CuGa2V (space group No. 123), neutral v_{Cu} center, 32-atom supercell, referenced to the pure elements by r2SCAN -> formation energy 0.81 eV
B2 RuAl (space group Pm-3m), Ti substituting for Ru, 1 in 16 by BEEF-vdW (remark: doubtful: it includes the strain energy of another functional's geometry) -> substitution energy 0.05 eV
InMg7 (space group No. 225) by PBEsol (remark: doubtful) -> density of states within about 0.4 eV of the Fermi level 0.415 states/eV per atom
potassium manganese chloride(100) (space group No. 127), 10.3 Å thick layer by BLYP (remark: not the ground state) -> magnetic moment 1.00 μB/atom
HfTi2Te4Se2 (space group C2/c) by rev-vdW-DF2 -> volume 26.1 Å³/atom
silver zinc phosphate(100) (space group No. 82), 7.7 Å thick layer by r2SCAN -> ionization potential 7.12 eV
Au2PdPt3Zn2 (space group No. 107) by PET-OMat-S (machine-learned potential) -> transverse speed of sound in a polycrystal 1.610 km/s, elastic Debye temperature 216.7 K
NbS3TeW (space group No. 25), Ga_{W} center (10-fold site), 1 in every 4 substituted by LDA -> density of states within about 0.4 eV of the Fermi level 0.315 states/eV per atom
A15 triniobium aluminide, W_{Al} center, 1 in every 8 substituted by PET-OMAD-S (machine-learned potential) -> substitution energy 0.59 eV
F5NiY (space group No. 15) by HSE06 (remark: not the ground state) -> volume 14.4 Å³/atom
HfN6Nb3Ta2 (space group No. 187), Zr_{Ta} center, 1 in every 8 substituted by r²SCAN+D3(BJ) -> density of states within about 0.4 eV of the Fermi level 0.221 states/eV per atom
MgRhSi2(010) (space group No. 63), 8.9 Å thick layer by v2-sregTM -> calculated band gap 0.00 eV